{"compound": "reaction [Mn(C2H4NO2)(H2O)4]⁺(aq) ⇌ [Mn(C2H4NO2)(OH)(H2O)3](aq) + H⁺(aq)", "system": "ligand, in any protonation state: glycinate", "method": "LC-ωPBE-D3(BJ)/SMD//B3LYP-D4 with no outer waters and a literature proton hydration energy", "remark": "the same calculation in ωB97M-V/SMD missed its lab check; the method's mean absolute error on like measurements is 4.1 log units", "acid ionization constant (pK_a) at 25 °C": 13.6}
{"compound": "acid ionization of [Mn(C6H4O2)(H2O)4] to [Mn(C6H4O2)(OH)(H2O)2]⁻ and H⁺ with loss of H2O in aqueous solution", "system": "ligand, in any protonation state: catecholate", "method": "LC-ωPBE-D3(BJ)/SMD//B3LYP-D4 with no outer waters and a literature proton hydration energy", "remark": "the same calculation in ωB97M-V/SMD missed its lab check; the method's mean absolute error on like measurements is 4.1 log units", "acid ionization constant (pK_a) at 25 °C": 13.4}